| Compound | Symmetry | Case | Method | Average bond length from Ti to its 12 closest atoms [Å] |
|---|---|---|---|---|
| HfTiIr2 | Pmmm | 3 + 3 superlattice | r²SCAN | 2.808 |